DFT results

| crystal | system | functional | remark | core-level Nb 3d binding-energy shift (relative to Nb on Zr's site at charge +1) [eV] |
|---|---|---|---|---|
| monoclinic ZrO2 | pair made of Nb incorporated on the Zr sublattice and Hf incorporated on the Zr sublattice, charge +1, atom: Nb with 7 O at 1.92 to 2.28 Å, part of the defect | PBEsol ΔSCF on r²SCAN geometries | such values missed their lab check, which had only other elements | -0.01 |